rhombohedral Mn₂O₃ (#167), spins ferromagnetic by PBEsol → E_form -1.65 eV per atom [observed: Mn2O3 (cubic, Ia-3): formation enthalpy = -971.1 kJ/mol (293 K)]
rhombohedral Mg₃Y₁₆Ni₄Al (#160) by PBE → total magnetic moment per atom 0.00 μB per atom